According to r2SCAN meta-GGA, Rb2CF6 in P-4 has a magnetic moment of 0.0 μ_B/atom. At the r²SCAN solubility by mass action in a pair-diffusion simulation level, 32 nm of Si with 3.2×10²⁰ cm⁻³ P on 5×10¹⁸ cm⁻³ Ga, after 0.001 s at 1200 °C shows an active doping level at the surface of 25.7 10¹⁹ cm⁻³. According to r2SCAN meta-GGA, L12 Pd3La in Pm-3m has a magnetic moment of 0.0 μ_B/atom. At the r2SCAN meta-GGA level, IrBaB2 in Amm2 shows a magnetic moment of 0.0 μ_B/atom. According to RPBE, the (100) surface of ZrZn in Pm-3m has a RPBE adsorption energy of Cl of -2.75 eV, a ΔE_ads(OH) at the RPBE level of -2.17 eV and a RPBE-calculated ΔE_ads(Cl) − ΔE_ads(OH) of -0.58 eV. According to DD-RSH-CAM with spin-orbit coupling, Ag2ZnSnS4 in I-4 has a calculated difference between the lowest direct and fundamental band gaps (E_dir − Eg) in DD-RSH-CAM of 0.00 eV. At the r2SCAN meta-GGA level, Ru5Ti3Ge2 in R-3m shows a formation energy per atom of -0.8 eV/atom. At the r²SCAN+rVV10 level, AlCaSiH in P3m1 shows a calculated energy gap of 0.6 eV.